Simulation summary

Crystal & System & Method & Remark & Stable charge state (E$_{F}$ at VBM of orthorhombic Hf$_{0.5}$Zr$_{0.5}$O$_{2}$) [e] & Stable charge q for E$_{F}$ at the CBM of orthorhombic Hf$_{0.5}$Zr$_{0.5}$O$_{2}$ [e] \\
\hline
V_O near the orthorhombic Hf$_{0.5}$Zr$_{0.5}$O$_{2}$(100)/amorphous SiO$_{2}$ interface & 1.9 Å deep in the a-SiO$_{2}$ layer measured from interface 1, bonded to 2 Si & HISS & one site in one model; shallow levels aren't counted; the defect moves or rebonds away from this site; a nearby site is lower; a lower state of another sort isn't counted & 2 & 0.00 \\